HfSiO4 in I41/amd, Mn on Hf's site, net spin 5 μB at charge +2 and 4 μB at charge +1 by DFT-r2SCAN (remark: the spin is unsure; one charge would lose its carrier to a band; such values missed their lab check) → E(q = +1, R$_{eq}$ of q = +2) − E(q = +1, R$_{eq}$ of q = +1) 1.20 eV
gaseous MoCl3(NCMe)2⁻, quintet, in loosely held pieces, anion of: bis(acetonitrile)trichloromolybdenum by r2SCAN-D4//ωB97X-D3(BJ) (remark: the singlet is spin-contaminated, so the true gap may differ much; a ground state's spin is unsure) → singlet–quintet electronic energy gap, E(singlet) − E(quintet) 0.17 eV